DFT results

One Ne atom in Al2SiO5 (amorphous) (at one cell's bottleneck, in a ring of 4 Al, 2 Si and 6 O atoms, centred 1.43 Å from the nearest atom of the undisturbed glass, closest contact Ne to O 2.23 Å) was studied in rev-vdW-DF2 on r2SCAN+rVV10 geometries (remark: not checked against measurements; a learned potential made the glass), where its permeation energy barrier ΔE_perm (top of the easiest pathway through the glass, with the free gas as zero) equals 2.12 eV.
One impact of a neutral 50 eV Kr atom on clean monoclinic HfO2(-111) surface (incidence along the surface normal, lateral distance 0.80 Å to the O atom 1.2 Å below the top and 1.59 Å to the Hf atom 1.2 Å below the top, slab temperature 0 K) was studied in r2SCAN+rVV10 on r2SCAN geometries (remark: not checked against measurements; one trajectory, not a mean), where its net energy change of the relaxed slab plus any departed species at rest, relative to the pristine slab and the free projectile equals 6.10 eV.
Within DD-PBE0 on HSE06 geometries, the Al_Y defect in bixbyite yttrium sesquioxide (charge +1, spin 1/2, on the Y site with 6 O at a mean 2.28 Å, about C1 symmetry, nucleus: Al with 4 O at 1.82 to 1.88 Å, part of the defect, 2.89 Å from the atom with the most spin) (remark: the isotropic part lacks core polarization) is found to have an a_iso(²⁷Al) of -4.77 MHz and an axial part b of the aluminum-27 hyperfine interaction (A∥ = A_iso + 2b) of 0.40 MHz.
Within r2SCAN+rVV10 on rescaled r2SCAN geometries, one F atom captured by the Ru monovacancy in RuO2 (ruthenia) (P4_2/mnm, no. 136) (remark: not checked against measurements; run without spin, though r2SCAN would give the crystal moments) is found to have a log₁₀(N_vac/N_host) for a trapped F fraction of 0.5 at T = 100 °C of -28.5, a log₁₀(N_vac/N_host) for a trapped F fraction of 0.5 at T = 400 °C of -15.7 and a log₁₀(N_vac/N_host) for a trapped F fraction of 0.5 at T = 800 °C of -9.8.
An isolated [001] nanowire with a diameter of 0.82 nm, made of HfSi2 (hafnium disilicide) (Cmcm, no. 63) (wire stoichiometry Hf4Si8, 12 atoms in the 1D unit cell, temperature 300 K, axial current flow) was studied in r²SCAN (remark: not checked against measurements; magnetic here, unlike the bulk, perhaps spuriously; functionals differ widely on its moments; another spin state competes), where its ballistic conductance for a Fermi level shift of -0.2 eV equals 2.11 G₀, its ballistic conductance for a Fermi level shift of -0.1 eV equals 3.26 G₀, its ballistic conductance for a Fermi level shift of +0.1 eV equals 3.54 G₀ and its ballistic conductance for a Fermi level shift of +0.2 eV equals 3.55 G₀.
Within DD-PBE0 on r2SCAN+rVV10 geometries, perovskite BaTiO3 with 1 La for Ba and 1 Li for Ba in 8 formula units (lowest arrangement found, stress-free, space group P4mm) (remark: not checked against measurements) is found to have a theoretical band gap Eg of 3.32 eV.
Within rev-vdW-DF2, the bond-breaking step that turns adsorbed SiCl2I2 into adsorbed SiClI2 plus chlorine adatom on Co/Si-terminated CoSi2(110) (remark: not checked against measurements) is found to have a ΔrE for separately adsorbed species of -1.14 eV.
Within r²SCAN, an O atom (bonded to 3 Ga; 2.02 Å from the defect) at interstitial H (charge +1; as a hydroxyl; nearest metals Ga at 2.4 Å, Ga at 2.5 Å, Ga at 2.7 Å, Ga at 2.7 Å and In at 3.5 Å) in amorphous In-Ga mixed oxide with a molar In-to-Ga ratio of 1:5 (remark: such values missed their lab check; a learned potential made the glass; includes a lasting rearrangement of the glass) is found to have a ¹⁷O C_Q of 4.79 MHz and an asymmetry ηQ of the quadrupole coupling tensor of 0.25.
The removal of one surface atom as IrO3(g) on Ir(100) slab, initially bare, with O surface coverage of 10.2 atoms per square nanometre (surface unit cell of 1.18 nm²) was studied in r2SCAN+rVV10 (remark: not checked against measurements; a rebuilt layer, which a real surface needn't reach; an upper bound), where its ΔE_removal at the most favorable site found, with any ligands drawn from the surface equals 4.84 eV.
a (101) superlattice of rutile TiO2 and SiO2 (3 and 1 cation planes in turn, stress-free, space group P21/c, the ideal rutile cell's axes, single domain at 0 K and fixed strain) was studied in r2SCAN+rVV10 with PBEsol's Born charges and ε∞ (remark: this method missed its lab check; undoped rutile TiO2 comes out much too soft), where its average static dielectric constant equals 104, its out-of-plane static dielectric constant equals 88.5, its static relative permittivity along the a axis equals 93.1, its b-axis static dielectric constant equals 137 and its static relative permittivity along the c axis equals 82.4.
the reaction AlH3(N(CH3)3)* → AlH3* + N(CH3)3* on Al/Ir-terminated IrAl(110) precovered with 2.9 CH2CHCH2 per nm² (1.02 nm² cell) was studied in optB88-vdW//rev-vdW-DF2 (remark: the same calculation in rev-vdW-DF2 missed its lab check on clean surfaces' barriers; the barrier may be far too high, as the path may not begin at the reactant's lowest pose; only an estimate, as no saddle converged), where its ETS relative to the gas-phase reactant equals -2.09 eV and its change in transition-state energy from the clean surface, with both energies relative to the gas equals 0.52 eV.
Al(CH3)F2 adsorbed on Rh(100) was studied in RPBE//rev-vdW-DF2 (remark: the same calculation in rev-vdW-DF2 missed its lab check on binding energies; some starts fell apart, so it may be short-lived), where its free energy of adsorption with harmonic vibrational contributions at 200 °C and 10 Pa equals 0.76 eV, its free energy of adsorption with harmonic vibrational contributions at 300 °C and 10 Pa equals 1.01 eV and its free energy of adsorption with harmonic vibrational contributions at 400 °C and 10 Pa equals 1.25 eV.
the reaction SiH3Br* → SiH3* + Br* on Si-terminated ZrSi2(021) (axes c < a < b) was studied in harmonic transition-state theory on optB88-vdW//rev-vdW-DF2 (remark: the same calculation in rev-vdW-DF2 missed its lab check on barriers), where its decadic logarithm of the forward rate coefficient in s⁻¹ at 200 °C equals 10.5, its decadic logarithm of the forward rate coefficient in s⁻¹ at 300 °C equals 10.7, its decadic logarithm of the forward rate coefficient in s⁻¹ at 400 °C equals 10.9, its log10 of the site-normalized backward rate constant in s⁻¹ at unit coverages, 300 °C equals -2.9 and its log10 of the reaction probability per gas-surface collision at 300 °C equals -0.9.
(Mg, Hf)-codoped w-GaN with Mg on 16.7% and Hf on 16.7% of cation sites ((0001) thin film under 0% biaxial strain, one quasirandom Ga32Mg8Hf8N48 supercell, monodomain state) was studied in PBEsol (remark: not checked against measurements), where its elastic modulus C11 equals 271 GPa, its elastic modulus C12 equals 126 GPa, its elastic modulus C13 equals 108 GPa, its elastic modulus C33 equals 239 GPa and its elastic modulus C44 equals 74 GPa.
Within r²SCAN, GaP:Se (F-43m, N_Se = 7.7×10²⁰ cm⁻³, 3.12% of P sites) (neutral dopants arranged periodically, fixed undoped r2SCAN cell, without spin-orbit interaction) (remark: the same calculation in HSE06 missed its lab check; the sampled k-points may miss some valleys) is found to have a Fermi energy measured from the top of the valence band of 2.065 eV, an optical (conductivity) effective mass of electrons of 0.417 m_0 and a ħω_p of 1.60 eV.
Within DD-r2SCAN, the Cd_Ga–Ca_Ga center in GaN (gallium mononitride) (most stable geometry for each charge state) (remark: not checked against measurements) is found to have an Ω_rel for q = -1 with EF at the valence-band maximum of 19.4 Å^3, a relaxation volume for q = -1, EF at the CBM of 13.4 Å^3, a rate of change of the formation energy with equibiaxial tensile strain in (001), charge -1, Fermi level at the top of the valence band of -429 meV/%, a strain derivative of the defect formation energy for uniaxial stress along [100] (tensile strain positive), charge state -1, EF at the VBM, minimum over defect orientations of -146 meV/% and a max ∂E_form/∂ε for [100] uniaxial stress, tension positive, maximum taken over orientations, charge state q = -1, εF = VBM of -144 meV/%.
Within HSE06 on r2SCAN geometries, an H on metal at interstitial H (charge -1) in amorphous In-Ga mixed oxide with a molar In-to-Ga ratio of 1:2 (remark: such values missed their lab check, which had only other elements; a learned potential made the glass; some sites include a lasting rearrangement of the glass; most sites probably have a lower form) is found to have an average absolute value of C_Q(²H) across 32 sites of 0.068 MHz, a magnitude of the ²H NQCC C_Q, lowest of 32 sites of 0.036 MHz, an unsigned quadrupolar coupling C_Q of the ²H nucleus, greatest value among 32 sites of 0.096 MHz, a spread (1 s.d.) in the absolute value of the nuclear quadrupole coupling constant C_Q of ²H among 32 sites of 0.018 MHz, a magnitude of the ²H quadrupole coupling constant C_Q (e²qQ/h), mean of 7 sites bonded to 1 Ga of 0.083 MHz and a magnitude of the ²H quadrupole coupling constant C_Q (e²qQ/h), mean of 5 sites bonded to 2 Ga of 0.082 MHz.
tantalum palladium telluride (Ta4Pd3Te16) (C2/m, no. 12) (r2SCAN-optimized geometry with lattice parameters b < c < a) was studied in LAK + Boltzmann transport with a constant mean free path (remark: not checked against measurements; without dispersion, so weakly bound layers or chains may lie too far apart), where its three-axis average of the transverse orbital MR at a field-mean free path product of 100 T nm equals 2.5 %, its three-axis average of the transverse orbital MR at a field-mean free path product of 1000 T nm equals 63 %, its longitudinal orbital magnetoresistance Δρ/ρ at Bℓ = 100 T nm, averaged over three axes equals 1.7 % and its longitudinal orbital magnetoresistance Δρ/ρ at Bℓ = 1000 T nm, averaged over three axes equals 41 %.
An O atom (neighbours In at 2.04 Å (which has 6 O), In at 2.07 Å (5 O), In at 2.18 Å (6 O)) in amorphous In-Ga-Zn-O (In:Ga:Zn = 4:1:1) (defect-free, melt-quenched sample 6) was studied in r²SCAN (remark: not checked against measurements; a learned potential made the glass), where its ΔEB(O 1s, initial state) with respect to the pristine-film O average equals -0.25 eV.
a Ge dangling bond (backed by three O) near the interface of GeO2 on Ge(001) (3.7 Å into the amorphous GeO2 from interface 2, total charge 0, reaction: Ge-H + HCl → Ge-Cl + H2) was studied in r2SCAN+rVV10 + transition-state theory with a kT/h prefactor (remark: one path at one site in one model; an end point may not be fully relaxed; the reactants have a lower arrangement; not checked against measurements), where its log₁₀ of the forward reaction rate (s⁻¹) including zero-point energy at 125 °C equals -15.6 and its log₁₀ of the forward reaction rate (s⁻¹) including zero-point energy at 400 °C equals -3.7.
the reaction Ni(tmeda)Cl2* → NiCl2* + tmeda* on Ni/Si-terminated NiSi(111) precovered with 5.2 CH3 per nm² (1.54 nm² cell, tmeda: tetramethylethylenediamine) was studied in harmonic transition-state theory on rev-vdW-DF2 (remark: this method missed its lab check on clean surfaces' barriers; DFT didn't follow the whole path; may be too fast, as any rise to the separated fragments isn't counted), where its decadic logarithm of the forward rate coefficient in s⁻¹ at 200 °C equals 3.4, its decadic logarithm of the forward rate coefficient in s⁻¹ at 300 °C equals 5.0, its decadic logarithm of the forward rate coefficient in s⁻¹ at 400 °C equals 6.2 and its log10 of the reactive sticking coefficient at 300 °C, neglecting site blocking by the layer equals -7.4.
NF3 on Si(110) whose top Si atoms each carry one H (coverage 0.80 per nm², reacted: split into NHF2 (with H from the surface, unbound) and F (on Si), 1 F-N bond opened) was studied in HSE06-D3//r2SCAN+rVV10 (remark: not checked against measurements; other products may be lower), where its reactive adsorption energy from the gas (negative if exothermic) equals -3.28 eV.
Within ωB97M-V/C-PCM//B3LYP-D4, aqueous-phase scission of the scandium–oxygen bond in Sc(OH)F(H2O)-OSc(OH)2(H2O) (a molecular model for Sc2O3) by H2O2 (whose oxygen–oxygen bond stays intact) (3 additional explicit waters, etchant concentration 1 mol/L, via initial coordination of the entering group to the metal) (remark: this method missed its lab check; the metal has fewer neighbors than in many solids, so may react far more easily than its film; the metal may hold too few waters; ωB97M-V's barriers on metals are below measured ones; forms with a further bridge, which can be much lower, were left out) is found to have a Gibbs energy of activation at 25 °C taken as the largest increase from the reactants or any preceding minimum on or off the reaction path of 46.5 kJ/mol and a log10(k_Eyring/s⁻¹) per bond at 25 °C with 1 mol/L etchant of 4.7.
Within r2SCAN on HSE06 geometries, the Au_Al defect in AlN (aluminium nitride) (charge +1, spin 3/2, about C3v symmetry, nucleus: N with 3 Al at 1.89 to 1.90 Å and 1 Au at 2.12 Å, 2.12 Å from the atom with the most spin) is found to have a ¹⁴N nuclear quadrupole coupling constant of 3.84 MHz and a Voronoi spin population of the atom of 0.401 electrons.
Vacancy-mediated migration of platinum in TaN (tantalum(III) nitride) (P-6m2, no. 187) (substitutional on the N site, paired with V_N) was studied in PBEsol on r2SCAN geometries (remark: the same calculation in r2SCAN missed its lab check; an upper bound), where its activation energy of diffusion at a fixed vacancy concentration equals 3.04 eV.
Within r²SCAN, interstitial H in amorphous In-Ti oxide (In:Ti = 5:1) (charge -1, with H bonded to In at 1.75 Å, and 2.62 Å from the nearest O) (remark: a learned potential made the glass; this method's wavenumbers just missed their lab check) is found to have a highest harmonic wavenumber of H of 1682 cm-1 and a QTAIM charge of H of -0.39 e.
Within r2SCAN+rVV10//rev-vdW-DF2, the H-transfer step from adsorbed Mo(CH2CHCHCH2)3 to the Mo(110) surface, Mo(CH2CHCHCH2)3* → Mo(CH2CHCHCH2)2(CH2CHCHCH)* + H* (remark: the same calculation in rev-vdW-DF2 missed its lab check) is found to have an activation energy (Ea) relative to the adsorbed reactant state of 0.21 eV and an ETS relative to the gas-phase reactant of -7.20 eV.
The Va_N defect in c-boron nitride (total spin moment of 0 μB in the +3 charge state and 1 μB in the +2 charge state) was studied in HISS (remark: such values missed their lab check), where its full width at half maximum of the emission band at 0 K for electron capture at charge +3 equals 0.71 eV.
The Va_Ga–As_Ga center in GaAs (gallium monoarsenide) (charge 0, spin 1/2, about C1 symmetry, nucleus: As with 3 Ga at 2.41 to 2.45 Å, 3.67 Å from the atom with the most spin) was studied in r2SCAN on HSE06 geometries (remark: probably depends on the cell's size), where its ⁷⁵As nuclear quadrupole coupling constant equals -47.5 MHz and its Voronoi spin population of the atom equals 0.055 electrons.
Within HSE06 on r2SCAN geometries, an O atom (bonded to 2 Ga and 1 Zn; 3.07 Å from the defect) at interstitial H (charge -1; as H on metal; nearest metals Zn at 1.6 Å, Ga at 1.8 Å, Zn at 2.4 Å, Ga at 3.0 Å and Zn at 3.1 Å) in amorphous Ga-Zn mixed oxide with a molar Ga-to-Zn ratio of 1:1 (remark: such values missed their lab check; a learned potential made the glass; usually not the lowest form at this charge) is found to have a ¹⁷O C_Q of 5.54 MHz.
Within HSE06 on r2SCAN geometries, interstitial B at the 30° Shockley partial in C (Fd-3m) (Burgers vector 1/6⟨112⟩, line along ⟨110⟩, glide plane (111), core structure: glide set, with its core atoms paired along the line, one defect per 10.1 Å of line) (remark: not checked against measurements) is found to have an equilibrium charge state q at the dislocation core for EF = E_VBM + Eg/2 of 0.00 e, a thermodynamically stable defect charge state in bulk, midgap Fermi level of -1 e, a +1/0 charge-state transition energy at the dislocation core, referenced to the bulk valence band edge of 1.72 eV, a 0/-1 charge-state transition energy at the dislocation core, referenced to the bulk valence band edge of 2.80 eV, a -1/-2 charge-state transition energy at the dislocation core, referenced to the bulk valence band edge of 3.60 eV and a Fermi level above the bulk VBM at which the defect in the bulk changes between charge states +1 and 0 of 1.15 eV.
Within RPBE//rev-vdW-DF2, the reaction MoF5* → MoF4* + F* on Si-terminated tetragonal MoSi2(112) precovered with 6.5 CH3 per nm² (1.24 nm² surface supercell) (remark: the surface itself rearranges; the layer rearranges into a higher form than its reference, and a lower one may exist; the layer has a lower arrangement that the search missed; the saddle has no imaginary mode on a rigid slab; may include a further rebuilding of the surface; the reactant is unbound in this method, so this means little) is found to have an activation energy (Ea) relative to the adsorbed reactant state of 0.43 eV.